An O atom (bonded to 1 In and 3 Zn; 3.52 Å from the defect) at an O vacancy holding one H (charge +1; as H on metal; the missing O was bonded to 1 Ga and 2 Zn; nearest metals Zn at 2.1 Å, Ga at 2.2 Å, Zn at 2.5 Å, Zn at 3.3 Å and Ga at 3.8 Å) in low-density amorphous InGaZnO4 (5.53 g/cm³) was studied in r2SCAN (remark: such values missed their lab check; a learned potential made the glass; includes a lasting rearrangement of the glass), where its quadrupole coupling C_Q of ¹⁷O equals 1.67 MHz and its field-gradient asymmetry η equals 0.62.
An O atom (bonded to 2 In and 2 Zn; 3.66 Å from the defect) at an O vacancy (charge 0; the missing O was bonded to 4 Zn; nearest metals Zn at 1.5 Å, Zn at 1.9 Å, Zn at 2.2 Å, Zn at 2.3 Å and Zn at 3.3 Å) in amorphous In-Zn-O with In:Zn = 1:3 was studied in HSE06 on r2SCAN geometries (remark: such values missed their lab check; a learned potential made the glass; includes a lasting rearrangement of the glass; the sign means little, as η is near 1), where its quadrupole coupling C_Q of ¹⁷O equals 3.43 MHz.